Simulation summary

r²SCAN gives ordered ScHf0.5Zr1.5N3 (C2/m) a density of states at the Fermi level of 0.26 per eV per atom. r²SCAN gives Ti3NbPd12 (P4/mmm) a density of states at the Fermi level of 0.59 per eV per atom. r²SCAN gives Ca8PdAg2 (Cm) a density of states at the Fermi level of 0.70 per eV per atom. r²SCAN predicts that BaMg2Au3 (Cmcm) has a density of states at the Fermi level of 0.43 per eV per atom. r²SCAN predicts that CrB-type ThCo has a density of states at the Fermi level of 0.65 per eV per atom. r²SCAN gives Mg4CrRh5 (P4/mmm) a density of states at the Fermi level of 0.54 per eV per atom. r²SCAN gives Ca5MgGa4 (P4/mmm) a density of states at the Fermi level of 0.48 per eV per atom. r²SCAN predicts that MgZrAg2 (Fm-3m) has a density of states at the Fermi level of 0.41 per eV per atom. r2SCAN+rVV10 gives Na2MnTe3 (C2/m) a density of states at the Fermi level of 0.21 per eV per atom. r²SCAN gives Mn4Pd5In (Pmmm) a density of states at the Fermi level of 0.21 per eV per atom. r²SCAN gives Sr3Ga5 (Cmcm) a density of states at the Fermi level of 0.27 per eV per atom. r2SCAN+rVV10 predicts that Cu2AlTe3 (Cc) has a density of states at the Fermi level of 0.43 per eV per atom. r²SCAN gives BaCaAgAu (Amm2) a density of states at the Fermi level of 0.66 per eV per atom. r²SCAN gives ordered YNi2Ga1.5Al0.5 (P-4m2) a density of states at the Fermi level of 0.71 per eV per atom. r²SCAN gives LaScMg2Ag4 (R-3m) a density of states at the Fermi level of 0.78 per eV per atom. r²SCAN gives AuSb2As (Pmm2) a density of states at the Fermi level of 0.31 per eV per atom. r²SCAN predicts that La2Ru4Ge3P (P4mm) has a density of states at the Fermi level of 0.39 per eV per atom. r2SCAN+U predicts that Eu2ScMoO6 (P21/c) has a density of states at the Fermi level of 0.96 per eV per atom. r²SCAN gives LaFeRhP2 (I-4m2) a density of states at the Fermi level of 0.72 per eV per atom. r²SCAN predicts that Pd4PtAgAu2 (P4/mmm) has a density of states at the Fermi level of 0.82 per eV per atom. r²SCAN gives Ba4IrSn (C2/c) a density of states at the Fermi level of 0.40 per eV per atom. r²SCAN gives Sc2Zr2CBi2 (I4/mmm) a density of states at the Fermi level of 0.73 per eV per atom. r2SCAN+rVV10 gives BiSn2S4 (R-3m) a density of states at the Fermi level of 0.60 per eV per atom. r2SCAN+rVV10 predicts that LaCuBi2 (P4/nmm) has a density of states at the Fermi level of 0.31 per eV per atom. r²SCAN gives SrSc4 (I4/mmm) a density of states at the Fermi level of 0.47 per eV per atom. r²SCAN gives CrFeP2 (Pmn2_1) a density of states at the Fermi level of 0.33 per eV per atom. r²SCAN gives CuGa (P6/mmm) a density of states at the Fermi level of 0.31 per eV per atom. r²SCAN gives Ag4PoSe (Amm2) a density of states at the Fermi level of 0.013 per eV per atom. r²SCAN gives Pu2Rh3As (R-3m) a density of states at the Fermi level of 0.86 per eV per atom. r²SCAN predicts that SrPa4O10 (I4/mmm) has a density of states at the Fermi level of 0.34 per eV per atom. r²SCAN gives Y2B3C (Pmm2) a density of states at the Fermi level of 0.22 per eV per atom. r²SCAN predicts that Pd4Cu5Au2 (C2/m) has a density of states at the Fermi level of 0.34 per eV per atom.